{"formula": "clean silicon (001) surface with a 2×1 reconstruction", "case": "reaction PH3(g) → PH2* + H* (dissociative adsorption) at neighbouring atoms of two dimers in one row (bare Si and bare Si), lateral cell area of 2.36 nm²", "xc": "rev-vdW-DF2//r²SCAN+rVV10", "remark": "not checked against measurements", "adsorption energy of the reactant before it reacts (negative values mean binding) [eV]": -1.14}
{"formula": "clean AlN(000-1)-2×2 with Al adatoms", "case": "reaction NH3(g) → NH2* + H* (dissociative adsorption; NH2 goes to the Al adatom and H to the N rest atom) at an adatom and the nearest rest atom (bare Al and bare N), 1.00 nm² cell", "xc": "ωB97M-V//r²SCAN+rVV10", "remark": "not checked against measurements", "adsorption energy of the reactant before it reacts (negative values mean binding) [eV]": -1.90, "E(product) − E(separated reactants) [eV]": -3.27}
{"formula": "α-cristobalite SiO2(101) at a hydroxyl coverage of 4.9 nm⁻² (one OH per silanol Si)", "case": "reaction O-H* + SiH3(NMe2) → O-SiH3* + HNMe2 (first ligand exchange), lateral cell size 1.63 nm²", "xc": "rev-vdW-DF2//r²SCAN+rVV10", "remark": "not checked against measurements", "ΔE_ads of the pre-reaction complex (negative when bound) [eV]": -0.73, "ΔE_rxn (separated reactants → separated products) [eV]": -0.52, "reaction energy ΔE at the best site sampled, with reactants and products at infinite separation [eV]": -0.59, "relative energy of the adsorbed product state before desorption (separated reactants = 0) [eV]": -1.22, "gaseous product desorption energy [eV]": 0.70}
{"formula": "clean Si(001)-(2×1) with a subsurface Sb atom under the reaction site", "case": "reaction PH3(g) → PH2* + H* (dissociative adsorption) at the two atoms of one dimer (bare Si and bare Si), lateral cell area of 2.36 nm²", "xc": "rev-vdW-DF2//r²SCAN+rVV10", "remark": "not checked against measurements", "adsorption energy of the reactant before it reacts (negative values mean binding) [eV]": -1.09, "E(product) − E(separated reactants) [eV]": -1.92}
{"formula": "(2×1)-reconstructed Ge(100) surface with each dimer atom capped by a single Br", "case": "etch step (*Ge)2(*GeBr)GeBr + HBr(g) → (*Ge)2GeBr2 + *GeHBr (HBr breaking the Ge-Ge dimer bond), 1.28 nm² slab model", "xc": "r²SCAN+rVV10", "remark": "not checked against measurements", "ΔE_ads prior to reaction (< 0 when bound) [eV]": -0.20, "energy change on forming the product from the separated reactants [eV]": 0.42}
{"formula": "4H-SiC(000-1), with one H on each top C atom", "case": "etch step (*Si)3CH + HF(g) → (*Si)2CH2 + *SiF (HF breaking the C-Si back bond), 0.98 nm² cell", "xc": "rev-vdW-DF2//r²SCAN+rVV10", "remark": "not checked against measurements; on the hexagonally stacked one of this polytype's two terraces", "ΔE_ads prior to reaction (< 0 when bound) [eV]": -0.16}
{"formula": "H-covered 4H-SiC(000-1) with bilayer steps", "case": "reaction Cl(g) + H* → HCl(g) (abstraction by a radical) at a surface Si atom at a step's edge, 2.62 nm² cell", "xc": "ωB97M-V//r²SCAN+rVV10 with a CCSD(T) cluster correction", "remark": "not checked against measurements; a carrier lies partly on the slab's underside; the surface has already gained unpaired spins", "adsorption energy of the reactant before it reacts (negative values mean binding) [eV]": -0.79}
{"formula": "β-Si3N4(0001) with 6.0 NH2 and 6.0 NH per nm²", "case": "reaction N-HfCl(NH2)2* + NH3 → N-Hf(NH2)3* + HCl (co-reactant's ligand exchange; following N-H* + HfCl4 → N-HfCl3* + HCl and then N-HfCl3* + NH3 → N-HfCl2(NH2)* + HCl and then N-HfCl2(NH2)* + NH3 → N-HfCl(NH2)2* + HCl; the grafted Hf is bonded to one N and three NH2 of the surface), 1.50 nm² cell", "xc": "ωB97M-V//r²SCAN+rVV10", "remark": "not checked against measurements", "adsorption energy of the reactant before it reacts (negative values mean binding) [eV]": -0.47, "ΔE_rxn from the separated reactants to the separated products [eV]": 1.61, "energy change from separated reactants to products still adsorbed on the surface [eV]": -0.15, "product desorption energy [eV]": 1.76}
{"formula": "Mo(110) surface, no adsorbates or surface termination groups", "case": "reaction W(CO)6 → W(CO)5* + CO* (dissociative adsorption), lateral cell area of 1.12 nm²", "xc": "RPBE//r²SCAN+rVV10", "remark": "not checked against measurements", "adsorption energy of the reactant before it reacts (negative values mean binding) [eV]": -2.18, "E(product) − E(separated reactants) [eV]": -2.44, "reaction energy ΔE, separated reactants → product, at the most favorable site found [eV]": -2.76}
{"formula": "fluorinated α-Al2O3(0001), θ(F) = 15.3 nm⁻²", "case": "ligand transfer F* + Ga(CH3)3 → CH3* + GaF(CH3)2, which hands CH3 to a top Al atom (originally bonded to 3 O and 3 F), A = 1.37 nm² per surface cell", "xc": "rev-vdW-DF2//r²SCAN+rVV10", "remark": "not checked against measurements", "ΔE_ads before reaction (negative if bound) [eV]": -0.33}
{"formula": "amorphous HfO2 with 6.7 F per nm²", "case": "ligand transfer F* + Al(C2H5)3 → C2H5* + AlF(C2H5)2, which hands C2H5 to a top Hf atom (originally bonded to 5 F and 1 O), 1.19 nm² cell", "xc": "rev-vdW-DF2//r²SCAN+rVV10", "remark": "not checked against measurements; one patch of a glass that a learned potential made; the surface is metastable, as it has a lower form", "ΔE_ads before reaction (negative if bound) [eV]": -1.24, "ΔE_rxn (separated reactants → separated products) [eV]": 0.13, "reaction energy with products still adsorbed, relative to the separated reactants [eV]": -1.43, "E_des of the gaseous product [eV]": 1.57}
{"formula": "Si0.5Ge0.5(100)-(2×1) with one Cl per dimer atom", "case": "etch step (*Ge)(*Si)SiCl2 + HCl(g) → (*Ge)SiCl3 + *SiH (HCl breaking the Si-Si back bond; once the site has reacted with 1 Cl2), A = 1.22 nm² per surface cell", "xc": "HSE06-D3(BJ)//r²SCAN+rVV10 with a ωB97M-V cluster correction", "remark": "not checked against measurements; includes the strain of a crowded layer; one random arrangement of the alloy", "ΔE_ads before reaction (negative if bound) [eV]": -0.17, "energy of the product relative to the separated reactants [eV]": -1.20}